According to ωB97M-V/SMD//B3LYP-D4, the second intermediate in the aqueous cleavage of the B-N bond of B(NH2)2-NHB(NH2)2 (a cluster model of boron nitride) by HF (3 further explicit waters, etchant at 1 mol/L, associative path; at this point: adduct) has a B(central)–N(leaving) Wiberg index of 0.69, an intrinsic atomic orbital (IAO) charge on the B center of 0.87 e, an IAO charge q(N) of the leaving atom of -0.73 e and a B-F WBO (newly formed bond) of 0.72.